Calculated properties

AlTi₂C MAX phase [P6₃/mmc], (101̄0) surface, outermost layer Ti₂Al, subsurface 2 C
functional: DFT-r2SCAN
workfunction: 3.5 eV

CoMn₅ [Cmmm], (010) surface, outermost layer 2 Mn, subsurface MnCo
functional: DFT-r2SCAN
local moment on the manganese atoms nearest the surface: 4.08 Bohr magnetons
local moment on the cobalt atoms nearest the surface: 1.74 Bohr magnetons

MgAg₂SiS₄ [I4̄], phosphorus substitutional on silicon (P_Si)
functional: r²SCAN with HSE06 band edges
300 K emission peak width (FWHM) for capture of a VBM hole by the 0 charge state: 0.50 eV

Ca7Ni4Sn13 [P4/m], (100) surface, ending in Sn over CaSn
functional: DFT-r2SCAN
workfunction: 4.4 eV

Ag₂BaGe₂ [I4/mmm], (001) surface, outermost layer a half layer of Ag, subsurface Ge
functional: DFT-r2SCAN
tensile surface stress τ averaged over in-plane directions: -0.8 N/m

monoclinic ZrO2 [P21/c], Ge on Zr's site next to Mg on Zr's site
functional: DFT-HSE06
Eb (EF at midgap, isolated defects minus complex): 0.23 eV
Eb (EF at the CBM, isolated defects minus complex): -0.37 eV

Hg4TeSe2S [I-42m], (101) surface, ending in half a plane of Te over Hg
functional: r²SCAN+rVV10
outward relaxation of surface Te atoms relative to the slab center: 0.00 Å

CuC₃NH₄I [P1̄], silicon substitutional on nitrogen (Si_N), in equilibrium with the competing phases the host would decompose into
functional: r²SCAN+rVV10 with HSE06 band edges
E_form (EF at midgap): 3.16 eV

o-silicon phosphide, (001) surface, outermost layer P, subsurface 2 P, from the bulk band edges
functional: DFT-HSE06
E_vac − E_VBM: 5.7 eV

CuInSiS4 [I-4], Sn on In's site
functional: r²SCAN with HSE06 band edges
number of unpaired electrons (q = +1): 0.00
number of unpaired electrons (q = 0): 1
number of unpaired electrons (q = -1): 0.00

MgCu₂SiSe₂S₂ [C2], (100) surface, outermost layer a half layer of Cu, subsurface SeS, from the bulk band edges
functional: DFT-HSE06
E_vac − E_VBM: 5.5 eV

ε-Al₃₀Mg₂₃, (011̄2) surface, outermost layer Al (out of MgAl), subsurface Al, Al, Mg, Al, MgAl, Al, 2 Mg, MgAl, Al, MgAl, MgAl, MgAl, MgAl, Al, MgAl₂, MgAl₂, Al, MgAl, MgAl, MgAl, MgAl, Al, MgAl, 2 Mg, Al, MgAl, Al, Mg, Al, Al, MgAl and Mg
functional: DFT-r2SCAN
workfunction: 4.0 eV

BaMg3TiN4 [Cm], Ti on Mg's site, site 2a at 0.65 0 0.83
functional: DFT-HSE06
(+/2+) thermodynamic transition level above the valence band edge: 2.60 eV
(+/2+) thermodynamic transition level below the conduction band edge: 0.73 eV

Ta2V0.667Mg0.333O6 [P42/mnm], random alloy
functional: DFT-HSE06
computed bandgap: 1.6 eV

indium vanadate-V, oxygen self-interstitial (Oᵢ)
functional: r²SCAN with HSE06 band edges
E_ZPL (electron capture, initial charge +1): 1.92 eV
E_rel (e⁻ capture at q = +1): 0.92 eV
average phonon energy ⟨ħω⟩ for electron trapping at a defect of charge +1: 62 meV
lower limit of the Huang-Rhys parameter for electron capture at q = +1: 14.9
configuration-coordinate crossing-point barrier for electron capture by the +1 charge state: 0.27 eV
PL band maximum ħω_max for radiative capture of a CBM electron in charge state +1: 1.00 eV

h-boron nitride [P6₃/mmc], magnesium–carbon defect pair (Mg_B–C_N)
functional: DFT-HSE06
remark: C_N–Mg_B(-2) has rearranged away from the named sites
net spin moment at charge -2: 0 Bohr magnetons

SnAlSbO₆ [P3̄1c], tin-on-antimony antisite (Sn_Sb)
functional: r²SCAN with HSE06 band edges
remark: further charges may be stable
number of unpaired electrons (q = 0): 1
number of unpaired electrons (q = -1): 0.00

IrTa₃Zr₂ [P6₃/mmc], (101̄0) surface, outermost layer a half layer of Ir, subsurface 2 Ta
functional: DFT-r2SCAN
tensile surface stress τ averaged over in-plane directions: 0.9 N/m

Sr3P6O6N8 [P-3], C on N's site, site 2d at 1/3 2/3 0.58
functional: r²SCAN with HSE06 band edges
remark: further charges may be stable
(-/0) thermodynamic transition level above the valence band edge: 1.37 eV
(-/0) thermodynamic transition level below the conduction band edge: 4.64 eV

Nb₁₋ₓMoₓ (x = 0.25) [Im3̄m], random substitutional alloy
functional: DFT-r2SCAN
average volume per atom: 17 Å³ per atom

zinc-blende InP [F-43m], Si on In's site next to interstitial H
functional: DFT-HSE06
metastable (+/2+) thermodynamic transition level above the valence band edge: 1.15 eV
metastable (+/2+) thermodynamic transition level below the conduction band edge: 0.20 eV
metastable (0/+) thermodynamic transition level above the valence band edge: 0.39 eV
metastable (0/+) thermodynamic transition level below the conduction band edge: 0.97 eV

lithium hexafluorotantalate [R3̄], lithium vacancy defect (Vac_Li)
functional: DFT-HSE06
(-/+) thermodynamic transition level above the valence band edge: 1.54 eV
(-/+) thermodynamic transition level below the conduction band edge: 7.08 eV

rhombohedral barium titanate, iron substitutional on barium (Fe_Ba)
functional: DFT-HSE06
E_ZPL (electron capture, initial charge +1): 2.20 eV
E_rel (e⁻ capture at q = +1): 1.67 eV
average phonon energy ⟨ħω⟩ for electron trapping at a defect of charge +1: 69 meV
lower limit of the Huang-Rhys parameter for electron capture at q = +1: 24.2
configuration-coordinate crossing-point barrier for electron capture by the +1 charge state: 0.04 eV

defect chalcopyrite zinc thiogallate, zinc-on-gallium antisite (Zn_Ga), 2b (0 0 0.5), allowed μi giving the lowest defect E_form
functional: r²SCAN with HSE06 band edges
remark: further charges may be stable
charge-state +1 formation energy (EF at the VB maximum): 1.41 eV
charge-state 0 formation energy (EF at the VB maximum): 1.30 eV
charge-state -1 formation energy (EF at the VB maximum): 2.04 eV

calcium gallate [Pna2₁], nitrogen substitutional on oxygen (N_O), 4a (0.09, 0.13, 0.52)
functional: r²SCAN with HSE06 band edges
(2+/3+) thermodynamic transition level above the valence band edge: 1.09 eV
(2+/3+) thermodynamic transition level below the conduction band edge: 3.78 eV
(-/0) thermodynamic transition level above the valence band edge: 2.77 eV
(-/0) thermodynamic transition level below the conduction band edge: 2.10 eV

Sr2Sc2(B2O5)(BO3)2 [P-1], Sr vacancy, in the growth that favours it most
functional: r²SCAN with HSE06 band edges
remark: further charges may be stable
charge-state -1 formation energy (EF at the VB maximum): 4.93 eV
charge-state -2 formation energy (EF at the VB maximum): 6.88 eV

CoTiP [Pnma], pair of Co_Ti and Ti_Co antisite defects, charge: 0
functional: DFT-r2SCAN
total energy change on exchanging the positions of two nearby atoms: 3.59 eV

Ta1.5Zr1.5AlC2 [P63/mmc], random alloy
functional: DFT-r2SCAN
ΔH_mix: 1.0 meV atom⁻¹
regular-solution interaction parameter: 0.008 eV per shared site
D_calc: 8.79 g/cc
volume in excess of the Vegard's law prediction: -0.7 %

rutile GeO2 [P42/mnm], vacancy of Ge next to interstitial H
functional: DFT-r2SCAN
remark: v_Ge–H_i can rearrange into a lower defect
metastable (2-/-) thermodynamic transition level above the valence band edge: 0.45 eV

Al₃DyCl₁₂ [P3₁12], (101̄2) surface, outermost layer Cl, subsurface 2 Cl, from the bulk band edges
functional: r²SCAN+rVV10
remark: 4f levels left out
electron affinity χ: 3.7 eV

Sn₃NiBa [I4mm], (100) surface, outermost layer Sn3NiBa, subsurface Sn3NiBa
functional: DFT-r2SCAN
workfunction: 3.6 eV

TaMn₂Se₆ [C2/m]
functional: r²SCAN+rVV10
exfoliation energy (E_exf): 22.0 meV/Å^2
E_exfoliation: 81 meV atom⁻¹
single-layer electronic density of states at the Fermi energy: 0.29 per eV per atom
VB–CB overlap (monolayer): 0.52 eV
single-layer work function Φ: 5.17 eV